HSE06 hybrid DFT predicts that AuGaS2 in P42/m has a calculated E_gap of 3.90 eV. r2SCAN meta-GGA gives MoAlO4 in Cmmm (using the MoInO4 cell parameters) (remark: doubtful: differences from other cells or methods may come from unequal k-meshes, smearings or other settings) a largest local spin magnetic moment μ_spin of 0.707 Bohr magnetons. r2SCAN meta-GGA predicts that TiMoInC in P-6m2 has a volume per atom of 14.6 Å³/atom. WC predicts that Ru5TiSi4 in P4/mmm (remark: doubtful: it includes the strain energy of another functional's geometry) has an E_form of -0.69 eV per atom. DFT-LDA predicts that defect chalcopyrite ZnAl2Se4 has an E_form of -0.81 eV per atom. PET-MAD-S 1.6 (machine-learned potential) gives Ta2NbAsP2 in Cc a volume per atom of 16.3 Å³/atom. r2SCAN meta-GGA gives KICl in P1 a mean electronic dielectric constant ε∞ of 2.949 and a zero-frequency electronic refractive index (directional average) of 1.717. DFT-LDA gives Mg6AlSn in P4/mmm (remark: doubtful: it includes the strain energy of another functional's geometry) an E_form of -0.08 eV per atom.